Computed values

According to PBEsol, substitutional Ar (Cu site) at the 1/2⟨110⟩ dislocation of edge character in Cu (copper) [#225] (b = 1/2⟨110⟩, ξ ∥ ⟨112⟩, (111) glide plane, defect repeated periodically every 8.7 Å along the line) has a nearest-neighbor distance of Ar at the dislocation core of 2.58 Å, a net charge of Ar at the dislocation core from Löwdin population analysis of 0.18 e, a distance from the dislocation core center to the most stable site of 4.2 Å and a percentage excess in Voronoi volume at its preferred site in the pristine core of 5.8 %.